Computed values

With DFT-r2SCAN, we obtain for Ca2AuAs (space group #225) a cell volume per atom of 23.6 Å3/atom.